DFT (r2SCAN) gives N diffusion along the coincidence interface of Cu(111) with O-terminated α-quartz SiO2(0001) (matched at 4:1 surface cells, rotated by 0°, SiO2 strained by 2.8% and 2.8%) (remark: this method missed its lab check; an idealized interface) a relative stability of substitutional N (energy above the lowest-energy N state there) of 0.00 eV.